the reaction Rh(CH2CHCHCH2)(Cp)* → Rh(CH2CHCHCH)(Cp)* + H* on Rh(111) precovered with 5.7 NH per nm², 1.57 nm² cell | harmonic transition-state theory on optB88-vdW//rev-vdW-DF2 (remark: the same calculation in rev-vdW-DF2 missed its lab check on clean surfaces' barriers; may be too fast, as any rise to the separated fragments isn't counted) | log10 γ (reaction probability per gas-phase collision with the surface, no blocking by the layer, 300 °C) -3.5
N₂H₄* → 2 NH₂* on Cp-precovered Mo(321) (2.4 Cp/nm²), slab cell with a surface area of 1.67 nm² | harmonic transition-state theory on optB88-vdW//rev-vdW-DF2 (remark: the same calculation in rev-vdW-DF2 missed its lab check on clean surfaces' barriers; the layer has a lower arrangement that the search missed; any barrier to entering the layer is left out) | log10 γ (reaction probability per gas-phase collision with the surface, no blocking by the layer, 300 °C) 0.0